Simulation summary

According to PET-MAD-S 1.6 (machine-learned potential), MgLaPd(10-10) surface (space group P-62m) (13.2 Å thick film) has a surface energy of 1.08 J/m².
According to EAM (force field), the (11-20) surface of Co4NiCu2 (space group R-3m) (6.2 Å film) has a surface energy of 2.07 J/m².
According to r2SCAN, YScTe(100) surface (space group P4/nmm) (10.5 Å thick film) has a surface energy of 0.91 J/m².
According to r2SCAN+D4, the (110) surface of La5Cu4Zn (space group P4/mmm) (10.2 Å film) (remark: doubtful: it includes the strain energy of another functional's geometry) has a surface energy of 0.90 J/m².
According to PBEsol, the (10-10) surface of TiCoAl (space group P-62m) (13.9 Å film) has a surface energy of 2.37 J/m².
According to r2SCAN, ScZr<sub>2</sub>P(010) surface (space group Cmcm) (10.4 Å thick film) has a surface energy of 1.55 J/m².
At the PBEsol+D3(BJ) level, the (100) surface of CdZnSSe (space group Pmn21) (6.1 Å film) (remark: doubtful: it includes the strain energy of another functional's geometry) shows a surface energy of 0.68 J/m².
According to WC, Ba<sub>2</sub>NiZn(11-20) surface (space group R3m) (6.5 Å thick film) has a surface energy of 0.89 J/m².
According to HISS+SOC, the (110) surface of MgLaNiAl (space group Cmc21) (11.9 Å film) (remark: doubtful: it includes the strain energy of another functional's geometry) has a surface energy of 1.34 J/m².
At the PET-OMAD-S (machine-learned potential) level, the (101) surface of BaScAu (space group P4/nmm) (12.1 Å film) shows a surface energy of 0.72 J/m².
According to r2SCAN, ScZr<sub>8</sub>(001) surface (space group I4/mmm) (4.4 Å thick film) has a surface energy of 1.32 J/m².
According to r2SCAN, Hf<sub>4</sub>AuZnC<sub>2</sub>(11-20) surface (space group P-6m2) (6.5 Å thick film) has a surface energy of 2.05 J/m².
At the HSE12s level, Y<sub>2</sub>FeC<sub>2</sub>(001) surface (space group C2/m) (5.6 Å thick film) (remark: doubtful: it includes the strain energy of another functional's geometry) shows a surface energy of 1.63 J/m².
According to mBEEF, Pt<sub>4</sub>In(100) surface (space group I4/m) (6.3 Å thick film) (remark: doubtful: it includes the strain energy of another functional's geometry) has a surface energy of 1.50 J/m².
At the optB86b-vdW level, the (110) surface of Hf2VPt (space group P4/mmm) (4.6 Å film) (remark: doubtful: it includes the strain energy of another functional's geometry) shows a surface energy of 2.02 J/m².
According to HSE06, Ru<sub>3</sub>CoAl<sub>4</sub>(100) surface (space group I4/mmm) (8.3 Å thick film) (remark: doubtful: it includes the strain energy of another functional's geometry) has a surface energy of 2.51 J/m².